optPBE-vdW run on tetragonal AlHf4P (I422), niobium substituting for hafnium (Nb(Hf)), 1 in 16 (remark: doubtful: it includes the strain energy of another functional's geometry) finished: substitutional energy = 0.24 eV
HSE06+D3(BJ) run on trigonal Bi3Sb3Se2Te7 (P3m1), sulfur substituting for tellurium (S(Te)) (site 7 of 7), 1 in 21 finished: calculated largest E_g near the Fermi energy = 0.612 eV, calculated energy gap between occupied and unoccupied states = 0.612 eV
HSE06 run on tetragonal Al10Cu4Ru (I4/mmm), tin substituting for aluminum (Sn(Al)) (site 1 of 3), 1 in 20 finished: near-Fermi-level density of states (DOS, window half-width ≈ 0.4 eV) = 0.298 states/eV per atom
mBEEF run on Mg2Cd3S4Te (R3m) (remark: doubtful: it includes the strain energy of another functional's geometry) finished: heat of formation = -0.96 eV per atom
PET-OMAD-S (machine-learned potential) run on tetragonal CaSr4S5 (I4/mmm) finished: K_0 = 53 GPa
r2SCAN+rVV10 run on α-FeSi2, (001) facet, 15.3 Å film finished: surface energy σ = 2.53 J/m²
r²SCAN run on orthorhombic ZnMgO2 (Pmc2_1), neutral missing magnesium atom (v(Mg)), 32-atom cell finished: calculated largest E_g near the Fermi energy = 2.525 eV, calculated energy gap between occupied and unoccupied states = 0.000 eV [measured: Mg0.5Zn0.5O (alloy): band gap 4.5 eV (film, metastable solid solution)]
HSE06 run on Tb2Fe2CSi2 (C2/m) finished: net spin moment = 1.78 μB per atom
r²SCAN run on monoclinic Sn3Ge4Si5 (Pm), carbon substituting for germanium (C(Ge)) (next to 2 Ge and 2 Si), 1 in 8 finished: cell length a = 7.031 Å, cell parameter along the b axis = 4.024 Å, lattice constant c = 9.924 Å, avg. dopant–NN distance (4 neighbors) = 2.152 Å, change in average atomic volume = -4.226 %
PBEsol+D3 run on monoclinic Hg3Zn3Cd2S2Te6 (C2) finished: hole effective mass (harmonic mean over directions) = 0.092 m_e
rVV10 run on WTiMo2Se8 (Pmm2), neutral Mo vacancy (site 2 of 2), 24-atom cell, from the pure elements finished: E_f = 4.19 eV
r²SCAN run on tetragonal Co4WTi5 (P4/mmm), (110) facet, 8.5 Å film finished: mean NN distance = 2.467 Å, film thickness measured between the outermost atomic centers = 6.604 Å, shortest interatomic distance d_min = 2.333 Å
r²SCAN run on tetragonal In2Pd4Ca (I4/mcm), (100) facet, 7.9 Å film finished: electron work function = 4.28 eV
BEEF-vdW run on monoclinic Mn6W2MoSi3 (C2/m) finished: near-Fermi-level density of states (DOS, window half-width ≈ 0.4 eV) = 0.562 states/eV per atom, ΔH_mix relative to WMn2Si (P4/mmm) and MoMn2Si (P4/mmm) = 0.419 meV per atom
HSE06 run on orthorhombic Zn3Ir2Ca3 (Cmcm), (001) facet, 14.8 Å film finished: near-Fermi-level density of states (DOS, window half-width ≈ 0.2 eV) = 0.198 states/eV per atom
r²SCAN run on Ir2Ag3PtNi2Al8 (Amm2) finished: near-Fermi-level density of states (DOS, window half-width ≈ 0.4 eV) = 0.292 states/eV per atom, ΔH_mix relative to IrPt2NiAl4 (I4mm) and IrAg2NiAl4 (I4mm) = -11.13 meV per atom
HSE06+D3(BJ) run on trigonal Ga3In5Se5S3 (P3m1), neutral sulfur-on-gallium antisite defect (S(Ga)) (site 3 of 3), 48-atom cell, from the pure elements (remark: doubtful: it includes the strain energy of another functional's geometry) finished: E_f = 2.55 eV
evGW0@r2SCAN run on monoclinic Cr2CaSe4 (P2/m) finished: calculated largest E_g near the Fermi energy = 1.940 eV, calculated energy gap between occupied and unoccupied states = 1.940 eV
LDA run on monoclinic Cu11Sb3 (Pm) finished: near-Fermi-level density of states (DOS, window half-width ≈ 0.4 eV) = 0.242 states/eV per atom
r²SCAN run on rhombohedral Fe2Sb3 (R-3c), (10-11) facet, 7.8 Å film finished: near-Fermi-level density of states (DOS, window half-width ≈ 0.2 eV) = 0.578 states/eV per atom, spin polarization near E_F = -18.58 %, largest atomic spin magnetic moment = 2.616 μ_B
HSE06 run on tetragonal Ga5VTi4 (P4/mmm) finished: calculated E_g = 0.00 eV
HSE06 run on monoclinic GaIn2ScN4 (Cm), (010) facet, 6.4 Å film finished: ionization energy = 4.88 eV
DD-r2SCANH run on trigonal Cu2SrGeS4 (P3_221) finished: calculated largest E_g near the Fermi energy = 2.553 eV, calculated energy gap between occupied and unoccupied states = 2.553 eV [measured: Cu2SrGeS4 (trigonal): band gap 2.8 eV]
SevenNet-0 (machine-learned potential) run on tetragonal In2MgSr2 (P4/mbm), tin substituting for indium (Sn(In)), 1 in 12 finished: substitutional energy = -0.54 eV
HSE06 run on tetragonal V2TiTaSi2 (P4mm) finished: calculated E_g = 0.00 eV
DD-r2SCANH run on SrBiO3 (R3), neutral Li interstitial, 30-atom cell (remark: doubtful) finished: calculated largest E_g near the Fermi energy = 1.850 eV
HSE06 run on orthorhombic Cu2GeSe3 (Cmc2_1), (110) facet, 11.7 Å film finished: electron affinity (EA) = 4.13 eV
r²SCAN run on Ba2RuN2 (I4/mmm) finished: calculated energy gap between occupied and unoccupied states = 0.060 eV
evGW0@r2SCAN run on orthorhombic SiAs2 finished: calculated E_g = 1.71 eV
HSE06 run on monoclinic AgCsS3 (C2/c), (010) facet, 12.9 Å film finished: calculated E_g = 2.43 eV
LDA run on NaSnF2Br (P21/m), (001) surface, 7.7 Å film (remark: doubtful: it includes the strain energy of another functional's geometry) finished: surface energy σ = 0.28 J/m²
PET-OMat-S (machine-learned potential) run on orthorhombic TiZrAs2Te2 (Imm2), neutral arsenic-on-titanium antisite defect (As(Ti)), 30-atom cell, from the pure elements finished: E_f = 3.21 eV